1. aqueous half-reaction [Fe(OH)4]⁻ + e⁻ ⇌ [Fe(OH)4]²⁻: LC-ωPBE-D3(BJ)/SMD//B3LYP-D4 with no outer waters and a literature proton hydration energy (remark: the same calculation in ωB97M-V/SMD missed its lab check; the method's mean absolute error on like measurements is 0.44 V) standard electrode potential relative to the standard hydrogen electrode (SHE) -0.93 V
2. 1e⁻ reduction of aqueous [VOF2(H2O)3]⁺: PBE0-D3(BJ)/SMD//B3LYP-D4 with no outer waters and a literature proton hydration energy (remark: the same calculation in ωB97M-V/SMD missed its lab check; the method's mean absolute error on like measurements is 0.38 V) standard electrode potential relative to the standard hydrogen electrode (SHE) 1.55 V
3. the aqueous half-reaction [VOCl(H2O)4]⁺ + e⁻ ⇌ [VCl(OH)2(H2O)3]: r²SCAN-D4/SMD//B3LYP-D4 with no outer waters and a literature proton hydration energy (remark: the same calculation in ωB97M-V/SMD missed its lab check; the method's mean absolute error on like measurements is 0.26 V) standard electrode potential relative to the standard hydrogen electrode (SHE) -0.07 V
4. half-reaction [Sb(OH)4(H2O)2]⁺(aq) + 2 e⁻ → [Sb(OH)4]⁻(aq) + 2 H2O: ωB97M-V/SMD//B3LYP-D4 with 12 explicit outer waters plus a DLPNO-CCSD(T) correction found without them (remark: the method's mean absolute error on like measurements is 0.09 V) standard electrode potential relative to the standard hydrogen electrode (SHE) 0.16 V
5. the aqueous half-reaction [MoO(OH)(H2O)4]²⁺ + H⁺ + e⁻ ⇌ [MoO(H2O)5]²⁺: r²SCAN-D4/SMD//B3LYP-D4 with no outer waters (remark: the same calculation in ωB97M-V/SMD missed its lab check; the method's mean absolute error on like measurements is 0.26 V) standard electrode potential relative to the standard hydrogen electrode (SHE) -0.25 V
6. aqueous half-reaction [CrF2(H2O)4]⁺ + e⁻ ⇌ [CrF2(H2O)3] + H2O: ωB97M-V/SMD//B3LYP-D4 with 12 explicit outer waters (remark: the method's mean absolute error on like measurements is 0.19 V) standard electrode potential relative to the standard hydrogen electrode (SHE) -0.58 V
7. 1e⁻ reduction of aqueous [RuF2(H2O)4]⁺: LC-ωPBE-D3(BJ)/SMD//B3LYP-D4 with no outer waters and a literature proton hydration energy (remark: the same calculation in ωB97M-V/SMD missed its lab check; the method's mean absolute error on like measurements is 0.44 V) standard electrode potential relative to the standard hydrogen electrode (SHE) -0.45 V
8. aqueous half-reaction [Ru(C2H3N3)(H2O)5]³⁺ + e⁻ ⇌ [Ru(C2H3N3)(H2O)5]²⁺, ligand, in any protonation state: 1,2,4-triazole: LC-ωPBE-D3(BJ)/SMD//B3LYP-D4 with no outer waters and a literature proton hydration energy (remark: the same calculation in ωB97M-V/SMD missed its lab check; the method's mean absolute error on like measurements is 0.44 V) standard electrode potential relative to the standard hydrogen electrode (SHE) 0.71 V